With r²SCAN with spin–orbit coupling, we obtain for ordered Ba1.5Ca0.5GeO4 [No. 164] a valence-band spin splitting of 0.00 meV, an α (VB spin splitting) of 0.00 eV Å, a spin splitting ΔCB of 0.00 meV and a k-linear conduction-band spin-splitting coefficient of 0.00 eV Å. With r²SCAN with spin–orbit coupling, we obtain for Ba3ScP3 [P21/c] a valence-band spin splitting of 0.00 meV, an α (VB spin splitting) of 0.00 eV Å, a spin splitting ΔCB of 0.00 meV and a k-linear conduction-band spin-splitting coefficient of 0.00 eV Å. With r²SCAN with spin–orbit coupling, we obtain for GeTe2O6 [No. 15] a valence-band spin splitting of 0.00 meV, an α (VB spin splitting) of 0.00 eV Å, a spin splitting ΔCB of 0.00 meV and a k-linear conduction-band spin-splitting coefficient of 0.00 eV Å. Calculations on Rb2PtF4 [No. 123] with r²SCAN with spin–orbit coupling yield a valence-band spin splitting of 0.00 meV, an α (VB spin splitting) of 0.00 eV Å, a spin splitting ΔCB of 0.00 meV and a k-linear conduction-band spin-splitting coefficient of 0.00 eV Å. Calculations on C14H10Cl2N2O [No. 2] with r²SCAN with spin–orbit coupling yield a valence-band spin splitting of 0.00 meV, an α (VB spin splitting) of 0.00 eV Å, a spin splitting ΔCB of 0.00 meV and a k-linear conduction-band spin-splitting coefficient of 0.00 eV Å. With r²SCAN with spin–orbit coupling, we obtain for NaBiCr2O8 [No. 119] a valence-band spin splitting of 0.00 meV and a spin splitting ΔCB of 8 meV. With r²SCAN with spin–orbit coupling, we obtain for AgPaSe3 [No. 12] a valence-band spin splitting of 0.00 meV, an α (VB spin splitting) of 0.00 eV Å, a spin splitting ΔCB of 0.00 meV and a k-linear conduction-band spin-splitting coefficient of 0.00 eV Å. Calculations on Na2S·5H2O [No. 63] with r²SCAN with spin–orbit coupling yield a valence-band spin splitting of 0.00 meV, an α (VB spin splitting) of 0.00 eV Å, a spin splitting ΔCB of 0.00 meV and a k-linear conduction-band spin-splitting coefficient of 0.00 eV Å. With r²SCAN with spin–orbit coupling, we obtain for InAsSe [No. 62] a valence-band spin splitting of 0.00 meV, an α (VB spin splitting) of 0.00 eV Å, a spin splitting ΔCB of 0.00 meV and a k-linear conduction-band spin-splitting coefficient of 0.00 eV Å. With r²SCAN with spin–orbit coupling, we obtain for ordered Cs0.25Rb0.75Cl [No. 221] a valence-band spin splitting of 0.00 meV, an α (VB spin splitting) of 0.00 eV Å, a spin splitting ΔCB of 0.00 meV and a k-linear conduction-band spin-splitting coefficient of 0.00 eV Å. With r²SCAN with spin–orbit coupling, we obtain for Zr3SnO8 [No. 121] a valence-band spin splitting of 0.00 meV and a spin splitting ΔCB of 0.00 meV. With r²SCAN with spin–orbit coupling, we obtain for C6H5IO [No. 14] a valence-band spin splitting of 0.00 meV, an α (VB spin splitting) of 0.00 eV Å, a spin splitting ΔCB of 0.00 meV and a k-linear conduction-band spin-splitting coefficient of 0.00 eV Å.